DFT results

| Crystal | Space group | Theory | Main component V_zz of the EFG tensor at Hf [×10²¹ V/m²] | EFG asymmetry (Hf) | Absolute value of the nuclear quadrupole coupling constant of hafnium [MHz] | Highest Hf NQR frequency [MHz] |
|---|---|---|---|---|---|---|
| Sc₃Hf₂In₃ | Immm | r2SCAN meta-GGA | -13.7 | 0.81 | 1119 | 223 |